r2SCAN with HSE06 band edges gives a film of Cr3Si on Si (001), with Mg segregated at the interface (remark: this method failed its lab check) an n-type Schottky barrier of 0.52 eV and a p-type Schottky barrier of 0.60 eV. r2SCAN+rVV10 with HSE06 band edges predicts that the tetragonal Ti3Ge (101)/orthorhombic ScAlN2 (100) [wurtzite (11-20)] interface (remark: this method failed a lab check: a barrier's change between two metals on one substrate) has an n-type Schottky barrier of 1.36 eV and a p-type Schottky barrier of 2.85 eV. r2SCAN+rVV10 with HSE06 band edges gives the L21 Co2FeAl (110)/tetragonal BaTiO3 (110) interface (remark: this method failed a lab check: a barrier's change between two metals on one substrate) an n-type Schottky barrier of 0.08 eV and a p-type Schottky barrier of 3.20 eV. r2SCAN with hybrid band edges predicts that amorphous Ta0.6Ti0.4O2.3 on 4H-SiC (remark: a learned potential made the glass; this method failed a lab check: barrier for electrons) has an electron injection barrier of 0.003 eV. r2SCAN with HSE06 band edges predicts that a film of TiGe2 on In2AsP (001) (remark: this method failed a lab check: a barrier's change between two contacts on one III–V crystal; this method failed a lab check: a barrier's change between two nitrides or other such compounds on Si or Ge) has an n-type Schottky barrier of 0.00 eV and a p-type Schottky barrier of 0.75 eV. r2SCAN+rVV10 with HSE06 band edges gives the YF3 (010)–Pd (111) interface an n-type Schottky barrier of 4.35 eV. r2SCAN with HSE06 band edges predicts that Sb on CdZnTe2(001) (remark: this method failed a lab check: a barrier's change between two contacts on one III–V crystal; this method failed a lab check: a barrier's change between two nitrides or other such compounds on Si or Ge) has an n-type Schottky barrier of 1.17 eV and a p-type Schottky barrier of 0.31 eV. hybrid DFT (HSE06) gives the PtGe2(100)/Ge(001) contact (remark: an idealized interface; the same calculation in r2SCAN failed its lab check) an n-type Schottky barrier ΦBn of 0.81 eV and a Schottky barrier height to p-type material, φBp of -0.06 eV. r2SCAN+rVV10 with HSE06 band edges predicts that single-layer WS2 in contact with Ti3C2Cl2 (remark: this method failed a lab check: a barrier's change between two contacts, against spectra) has an n-type Schottky barrier of 0.835 eV and a p-type Schottky barrier of 1.231 eV. r2SCAN with HSE06 band edges gives a film of VPt on O-terminated diamond (110) (remark: this method failed its lab check) an n-type Schottky barrier of 2.65 eV and a p-type Schottky barrier of 2.65 eV. r2SCAN+rVV10 with HSE06 band edges gives the AlB2-type YSi2 (11-20)/pyrochlore La2Zr2O7 (110) interface (remark: this method failed a lab check: a barrier's change between two metals on one substrate) an n-type Schottky barrier of 1.69 eV and a p-type Schottky barrier of 3.86 eV. r2SCAN+rVV10 with HSE06 band edges predicts that the hexagonal Pd2Si (0001)/hexagonal InGaO3 (0001) interface (remark: this method failed a lab check: a barrier's change between two metals on one substrate) has an n-type Schottky barrier of -0.01 eV and a p-type Schottky barrier of 3.31 eV.